[DFT-r2SCAN] triclinic W6BaBr3Cl11 (space group P1): rigidity modulus = 4 GPa, elastic modulus = 11 GPa
[DFT-r2SCAN] Ta5Fe6GeSb4 (space group I-4): mean atomic volume = 16.2 A^3/atom
[DFT-r2SCAN] Rb2Li2HgCdS4 (space group P-4m2): magnetic moment = 0.00 μB per atom
[DFT-r2SCAN] PbSb2O6-type CaSb2O6, temperature: 300, carriers: electrons, doping: 19: ratio of the maximum n-type power factor along the best axis to the worst-axis power factor at the same carrier concentration (AMSET, 300 K) = 1.5, zT_max (n-type, 300 K, assumed κ_lat) = 0.09, deformation potential constant E1 for electrons = 5.9 eV, high-frequency dielectric constant used as input to AMSET = 3.4, AMSET input static dielectric constant ε0 = 9.0, effective polar optical phonon energy ħω_po = 59 meV
[DFT-r2SCAN] tetragonal Ca4Ba3Cs (space group P4/mmm): formation enthalpy = 0.05 eV per atom
[r²SCAN+rVV10] tetragonal Zn2GeTe4 (space group I-4): theoretical density = 5.72 g cm⁻³, energy relative to competing phases = 15 meV atom⁻¹, atomisation energy per atom = 2.80 eV per atom
[DFT-r2SCAN] cubic VMg3S4 (space group Pm-3m): formation enthalpy = -1.55 eV per atom
[DFT-r2SCAN] Nb3Mo2ReAl2 (space group C2): rigidity modulus = 110 GPa, elastic modulus = 281 GPa